Crystal	System	Functional	Remark	Result
free-standing (101) slab of tetragonal (P42/nmc) ZrO$_{2}$ with 6 cation layers	indexed on a 3.6 × 3.6 × 5.2 Å cell, bare, doped with 2 Nd for Zr and 1 O vacancy per 45 Å² cell, dopants in the outermost cation layer	r2SCAN+rVV10	not checked against measurements; the k-mesh can miss a band edge; 4f levels left out	ionisation energy (face near the dopants) 6.81 eV; ionisation energy (far face) 7.06 eV; electron affinity (face near the dopants) 2.63 eV; electron affinity (far face) 2.89 eV; calculated band gap (counting any surface states) 4.17 eV
zinc-blende BN	C–Mg complex ($\mathrm{C_{B}}$–$\mathrm{Mg_{B}}$), charge -1, spin 1/2, about C1 symmetry, nucleus: C with 3 N at 1.40 to 1.48 Å, part of the defect and with the most spin	r2SCAN on HSE06 geometries	this charge is never the stable one	net spin on the atom (in its Voronoi cell) 0.562 electrons